DFT results

compound, case, method, remark, nearest-neighbor Bi–C distance (3 C atoms) [angstrom], Bi–C stretching force constant for the 3 nearest C neighbors [eV/Å²], Bi–C distance (4th nearest C atom) [angstrom], spring constant along the line from bismuth to the 4th closest carbon atom [eV/Å²]
4H-silicon carbide, "Bi at the Si position (BiSi), 4H, Si(h) site, q = +1", DFT-PBEsol, "from a small supercell, whose images affect the defect strongly", 2.14, 13.4, 2.15, 12.4